First-principles data

Ir6Zn3ZrAl2 (space group Immm) by PET-OMat-S (machine-learned potential) (remark: without LO-TO splitting) => highest zone-center phonon frequency 312 cm-1
TiHfAu (space group P-3m1) by PET-OMAD-S (machine-learned potential) (remark: without LO-TO splitting) => highest zone-center phonon frequency 247 cm-1
YPt5Te (space group P4/mmm, no. 123) by PBEsol (remark: without LO-TO splitting) => highest zone-center phonon frequency 207 cm-1
TiMo3S6Te2 (space group P3m1), -1.5% biaxial strain in the (0001) plane by r2SCAN+D3(BJ) (remark: without LO-TO splitting) => highest zone-center phonon frequency 455 cm-1
Mn2SnS4 (space group Cmmm) by MACE-MPA-0 (machine-learned potential) (remark: without LO-TO splitting) => highest zone-center phonon frequency 282 cm-1
ScNb2Mn3 (space group P4/mmm, no. 123), 8 GPa by PBEsol (remark: without LO-TO splitting) => highest zone-center phonon frequency 297 cm-1
Mg3Pt2Au (space group P4/mmm) by r2SCAN (remark: without LO-TO splitting) => highest zone-center phonon frequency 317 cm-1
L21 MnFe2Ga by HSE06 (remark: not the ground state; doubtful; without LO-TO splitting) => highest zone-center phonon frequency 184 cm-1
Pb3ZnSnTe5 (space group R3m, no. 160) by r2SCAN (remark: without LO-TO splitting) => highest zone-center phonon frequency 133 cm-1
SrPt3In2 (space group P6/mmm) by HISS (remark: without LO-TO splitting) => highest zone-center phonon frequency 216 cm-1
Zr2RhNiCu2Al2 (space group P-4m2) by PBEsol (remark: without LO-TO splitting) => highest zone-center phonon frequency 297 cm-1
In2Au2Pd (space group P-3m1, no. 164) by MACE-MPA-0 (machine-learned potential) (remark: without LO-TO splitting) => highest zone-center phonon frequency 137 cm-1
YAgSe2 (space group C2/m), +1% biaxial strain in the (010) plane, other dimensions held by r2SCAN (remark: without LO-TO splitting) => highest zone-center phonon frequency 199 cm-1
Ca2Zn3SSe4 (space group R3m, no. 160) by r2SCAN (remark: without LO-TO splitting) => highest zone-center phonon frequency 324 cm-1
MoPt3 (space group R-3m, no. 166) by PBEsol (remark: without LO-TO splitting) => highest zone-center phonon frequency 238 cm-1
Sr2Cd4AlInSi2 (space group C2, no. 5), 0.5 GPa by PBEsol (remark: without LO-TO splitting) => highest zone-center phonon frequency 324 cm-1
BaRuCoAs2 (space group I-4m2, no. 119) by MACE-MPA-0 (machine-learned potential) (remark: without LO-TO splitting) => highest zone-center phonon frequency 270 cm-1
ScLuTe3 (space group Cmc2_1, no. 36) by r2SCAN+D3(BJ) (remark: without LO-TO splitting) => highest zone-center phonon frequency 237 cm-1
CsICl2 (space group P6_3/mmc, no. 194), lattice parameters set to RbICl2 values by PBEsol (remark: without LO-TO splitting) => highest zone-center phonon frequency 296 cm-1
HgBe3S3Se (space group R3m, no. 160) by PET-OMAD-S (machine-learned potential) (remark: without LO-TO splitting) => highest zone-center phonon frequency 638 cm-1
SrCa2O3 (space group P-3m1, no. 164), 6 GPa by PBEsol (remark: without LO-TO splitting) => highest zone-center phonon frequency 520 cm-1
YAg (space group P63/mmc) by MACE-MPA-0 (machine-learned potential) (remark: without LO-TO splitting) => highest zone-center phonon frequency 120 cm-1
Pb3Ge4S3Se4 (space group R3m) by SevenNet-l3i5 (machine-learned potential) (remark: without LO-TO splitting) => highest zone-center phonon frequency 254 cm-1
BaTiMnSb2O (space group Pmmm, no. 47) by PBEsol (remark: without LO-TO splitting) => highest zone-center phonon frequency 453 cm-1
Ga3AlP2Sb2 (space group P3m1), +1% uniaxial strain along [11-20] by r2SCAN (remark: without LO-TO splitting) => highest zone-center phonon frequency 427 cm-1
WRu5Si4 (space group P4/mmm, no. 123) by HSE06 (remark: without LO-TO splitting) => highest zone-center phonon frequency 480 cm-1
trirutile-type MgBi2O6, +1% axial strain in the [001] direction by N12 (remark: without LO-TO splitting) => highest zone-center phonon frequency 632 cm-1
Sc2SSeH2 (space group P-3m1, no. 164) by MACE-MPA-0+D3(BJ) (machine-learned potential) (remark: without LO-TO splitting) => highest zone-center phonon frequency 1002 cm-1
WC-type NbN, -3% axial strain in the [11-20] direction by vdW-DF3-opt2 (remark: without LO-TO splitting) => highest zone-center phonon frequency 550 cm-1
Hf3BN2 (space group Immm, no. 71), -1.5% (001) biaxial strain by CHGNet 0.3.0 (machine-learned potential) (remark: without LO-TO splitting) => highest zone-center phonon frequency 605 cm-1
Ga2BiSbS8 (space group Cmmm, no. 65) by r2SCAN (remark: without LO-TO splitting) => highest zone-center phonon frequency 362 cm-1
A15 V3Pt, -1.5% axial strain in the [110] direction by r2SCAN (remark: without LO-TO splitting) => highest zone-center phonon frequency 278 cm-1